Calculated properties

Task: estimate the HSE06 result for the rock-salt MnTe(100) surface (Fm-3m) (terminated by MnTe over MnTe, from the bulk band edges).
Answer: E_vac − E_CBM 3.61 eV

Task: estimate the r2SCAN result for the rhombohedral NaMnC3N3(01-12) surface (R-3) (terminated by Na (out of NaC) over N, C (out of NaC) and N).
Answer: outward displacement of the outermost Na atoms relative to the slab centre -0.86 Å

Q: What does r2SCAN give for the (110) surface of MnPtSb (F-43m) (ending in MnPtSb over MnPtSb)?
A: The work function is 4.60 eV.

Q: What does r2SCAN give for the hexagonal NiMnP(10-10) surface (P-62m) (terminated by Mn over P)?
A: The outward displacement of the outermost Mn atoms relative to the slab centre is 0.01 Å.

Task: estimate the r2SCAN with HSE06 band edges result for Cl on O's site in RbTmP4O12 (P21/c) (site 4e at 0.16 0.71 0.1) (remark: 4f levels left out).
Answer: charge-state transition level (+/−) referenced to the VBM 4.32 eV and charge-state transition level (+/−) under the CBM 3.26 eV

Task: estimate the r2SCAN result for a neutral vacancy on the Li sublattice (V_Li) in rhombohedral NbLi7O6 (R3) (Wyckoff position 9b (0.02, 0.73, 0.56), in the Li-rich limit).
Answer: E_form 4.14 eV

Task: estimate the r2SCAN+rVV10 result for monoclinic ZnCd2Te3 (Cc).
Answer: convex hull distance ΔE_hull 4 meV/atom, cohesive energy 2.49 eV/atom, mass density 5.77 g/cm³ and formation energy with SOC -0.510 eV/atom

Task: estimate the r2SCAN result for the hexagonal NiZr2As2(0001) surface (P63/mmc) (terminated by Zr over As).
Answer: work function 3.99 eV